TaNi6Ga (P-6m2) by r²SCAN → interband part of Im ε(ω) at a photon energy of 0.5 eV 53, interband part of Im ε(ω) at a photon energy of 0.75 eV 61, interband part of Im ε(ω) at a photon energy of 1 eV 59, interband part of Im ε(ω) at a photon energy of 1.25 eV 38, interband part of Im ε(ω) at a photon energy of 1.5 eV 33, interband part of Im ε(ω) at a photon energy of 2 eV 32
H1 P1 U1 (P-6m2, no. 187) by r²SCAN → interband part of Im ε(ω) at a photon energy of 0.5 eV 14, interband part of Im ε(ω) at a photon energy of 0.75 eV 10, interband part of Im ε(ω) at a photon energy of 1 eV 8.1, interband part of Im ε(ω) at a photon energy of 1.25 eV 8.5, interband part of Im ε(ω) at a photon energy of 1.5 eV 7.6, interband part of Im ε(ω) at a photon energy of 2 eV 13
CaPd4AlSn2 (R-3m) by r²SCAN → interband part of Im ε(ω) at a photon energy of 3 eV 6.8, interband part of Im ε(ω) at a photon energy of 5 eV 6.1
intermetallic V2Co2Rh (P4/mbm, no. 127) by r²SCAN → interband part of Im ε(ω) at a photon energy of 0.5 eV 75, interband part of Im ε(ω) at a photon energy of 0.75 eV 55, interband part of Im ε(ω) at a photon energy of 1 eV 46, interband part of Im ε(ω) at a photon energy of 1.25 eV 42, interband part of Im ε(ω) at a photon energy of 1.5 eV 41, interband part of Im ε(ω) at a photon energy of 2 eV 46
Ba6 F1 In2 N1 (Fm-3m, no. 225) by r2SCAN+rVV10 → interband part of Im ε(ω) at a photon energy of 3 eV 5.8, interband part of Im ε(ω) at a photon energy of 5 eV 3.6
hafnium aluminum boride (Hf3AlB4) (Pmmm, no. 47) by r²SCAN → interband part of Im ε(ω) at a photon energy of 0.5 eV 36, interband part of Im ε(ω) at a photon energy of 0.75 eV 30, interband part of Im ε(ω) at a photon energy of 1 eV 31, interband part of Im ε(ω) at a photon energy of 1.25 eV 28, interband part of Im ε(ω) at a photon energy of 1.5 eV 22, interband part of Im ε(ω) at a photon energy of 2 eV 18
intermetallic Au6Ga2Al (P-62m, no. 189) by r²SCAN → interband part of Im ε(ω) at a photon energy of 0.5 eV 148, interband part of Im ε(ω) at a photon energy of 0.75 eV 71, interband part of Im ε(ω) at a photon energy of 1 eV 47, interband part of Im ε(ω) at a photon energy of 1.25 eV 29, interband part of Im ε(ω) at a photon energy of 1.5 eV 24, interband part of Im ε(ω) at a photon energy of 2 eV 20
intermetallic Ba2Zn3Al5 (P-4m2, no. 115) by r²SCAN → interband part of Im ε(ω) at a photon energy of 0.5 eV 53, interband part of Im ε(ω) at a photon energy of 0.75 eV 37, interband part of Im ε(ω) at a photon energy of 1 eV 23, interband part of Im ε(ω) at a photon energy of 1.25 eV 19, interband part of Im ε(ω) at a photon energy of 1.5 eV 25, interband part of Im ε(ω) at a photon energy of 2 eV 25
intermetallic YCu3Zn2 (Cmmm, no. 65) by r²SCAN → interband part of Im ε(ω) at a photon energy of 3 eV 6.8, interband part of Im ε(ω) at a photon energy of 5 eV 7.5
intermetallic SrZrCu4Al2 (P-6m2, no. 187) by r²SCAN → interband part of Im ε(ω) at a photon energy of 3 eV 11, interband part of Im ε(ω) at a photon energy of 5 eV 7.6
intermetallic Ca3Cu8Zn (R3m, no. 160) by r²SCAN → interband part of Im ε(ω) at a photon energy of 0.5 eV 142, interband part of Im ε(ω) at a photon energy of 0.75 eV 60, interband part of Im ε(ω) at a photon energy of 1 eV 36, interband part of Im ε(ω) at a photon energy of 1.25 eV 21, interband part of Im ε(ω) at a photon energy of 1.5 eV 12, interband part of Im ε(ω) at a photon energy of 2 eV 12
Ta6PdAu (Pm-3) by r²SCAN → interband part of Im ε(ω) at a photon energy of 0.5 eV 79, interband part of Im ε(ω) at a photon energy of 0.75 eV 63, interband part of Im ε(ω) at a photon energy of 1 eV 66, interband part of Im ε(ω) at a photon energy of 1.25 eV 46, interband part of Im ε(ω) at a photon energy of 1.5 eV 38, interband part of Im ε(ω) at a photon energy of 2 eV 30